Calculated properties

compound; space group; system; functional; DOS within ~0.2 eV of EF [states/eV per atom]
Ag3CuAl2; Amm2, no. 38; with the lattice vectors of Ag3CuIn2; OFR2; 0.282